DFT results

r2SCAN meta-GGA gives an In atom (bonded to 5 O; 3.69 Å from the defect) at interstitial H (charge -1; as H on metal; nearest metals Ga at 1.6 Å, Ga at 1.8 Å, Ga at 2.6 Å, Zn at 2.7 Å and Zn at 3.4 Å) in amorphous InGaZnO4 of low density (5.24 g/cm³) (remark: not checked against measurements; a learned potential made the glass; usually not the lowest form at this charge; without the cell's charged background, about 0.2 eV higher per unit of positive charge; with the core hole its sign may differ) an initial-state chemical shift of the In 1s binding energy from its mean in the defect-free film of 0.02 eV and a change in the atom's initial-state In 1s binding energy on introducing the defect of -0.06 eV.